Calculated properties

compound	symmetry	case	experimental value	theory	remark	formation energy [eV per atom]
tetragonal Rh4PtGa5	P4/mmm	-	-	optB88-vdW	doubtful: it includes the strain energy of another functional's geometry	-0.52
tetragonal TaRu3Si2	P4/mmm	-	-	r2SCAN+SOC	doubtful: it includes the strain energy of another functional's geometry	-0.58
monoclinic Mg2Hg6SeSTe6	Pm	-	-	r2SCAN	-	-0.45
monoclinic ordered Pt5In0.5Ga2.5	P2/m	-	-	PET-OMat-S (machine-learned potential)	-	-0.51
RuIrCu	P4/nmm	-	-	SG4	doubtful: it includes the strain energy of another functional's geometry	0.05
orthorhombic Ba4GaTaO8	Cmmm	-	-	BEEF-vdW	-	-2.81
triclinic ZnHgGe2P3As	P1	-	-	SevenNet-l3i5+D3(BJ) (machine-learned potential)	-	-0.05
monoclinic In2AlGa3P4As2	C2	-	-	PET-OMAD-S (machine-learned potential)	-	-0.32
Mg5Zn4Al4	I4/m	-	-	PBEsol+D3(BJ)	doubtful: it includes the strain energy of another functional's geometry	-0.02
hexagonal Ba3RhC3N3	P63/m	-	-	optPBE-vdW	doubtful: it includes the strain energy of another functional's geometry	-0.74
cubic Sr3PbO4	Pm-3m	-	-	RPA@r2SCAN	-	-2.56
V5S8	C2/m	-	-	r2SCAN	-	-1.21
monoclinic La4SiAs2Se	P2/m	-	-	HSE06	-	-1.68
triclinic Ca2MnN3	P-1	-	-	HSE06	doubtful: it includes the strain energy of another functional's geometry	-0.55
orthorhombic Zr2Ru3NiSi3	Amm2	-	-	WC	doubtful: it includes the strain energy of another functional's geometry	-0.72
Hf2Nb2Ti3C7	R-3m	-	-	PBEsol	-	-0.85
monoclinic CaMgAuIn	C2/m	-	-	rMS-RPBEl	doubtful: it includes the strain energy of another functional's geometry	-0.57
monoclinic Ga4Al3N7	Cm	-	-	LDA	doubtful: it includes the strain energy of another functional's geometry	-1.19
orthorhombic LiAgCuTaTe4	P222	-	-	vdW-DF-cx	-	-0.21
trigonal Ti2NbAl3	P-3m1	-	-	r2SCAN	doubtful: it includes the strain energy of another functional's geometry	-0.31
cubic Sr2TiSnO6	Fm-3m	-	-	MACE-MPA-0+D3(BJ) (machine-learned potential)	-	-2.94
rhombohedral Cs3K2AgSb2	R-3m	-	-	r2SCAN+SOC	doubtful: it includes the strain energy of another functional's geometry	-0.56
monoclinic SnSTe	P21/c	-	-	LAK	doubtful: it includes the strain energy of another functional's geometry	-0.28
monoclinic NbVS5	P21/m	nanosheet, 1 layer	-	vdW-DF2	doubtful: it includes the strain energy of another functional's geometry	-0.86
monoclinic CoNiAgSb4	C2/m	-	-	MACE-MPA-0 (machine-learned potential)	-	-0.05
orthorhombic AgInTe2 (silver indium telluride)	Pna21	-	AgInTe2 (I-42d): formation enthalpy = -123 kJ/mol	MACE-MPA-0 (machine-learned potential)	-	-0.32
Pd2PtGe2	Cmc21	-	-	HSE06	doubtful: it includes the strain energy of another functional's geometry	-0.57
trigonal PtCu2	P-3m1	-	-	HSE06	doubtful: it includes the strain energy of another functional's geometry	-0.15
orthorhombic LaPtGe2	Cmcm	-	-	BLYP	doubtful: it includes the strain energy of another functional's geometry	-0.77
tetragonal Zr3Te	P4/mmm	-	-	SevenNet-0 (machine-learned potential)	-	-0.47
Y2C3N6	C2/m	-	-	LAK	doubtful: it includes the strain energy of another functional's geometry	-1.04
orthorhombic ordered Rb2In0.5Ga2.5	Imm2	-	-	PBEsol	-	-0.13